DFT results

## SiO<sub>2</sub>/4H-SiC(11-20) interface, C atom (bonded to 1 C at 1.26 Å and 2 Si at 1.89 to 1.92 Å; bonded to the added C; 6.4 Å into the 4H-SiC from the interface) at interstitial C (charge +2; 7.3 Å into the 4H-SiC from the interface) in a stack
hybrid DFT (HSE06) results
remark: one small model of the interface
intrinsic-atomic-orbital (IAO) charge of C (ground state): -0.28 e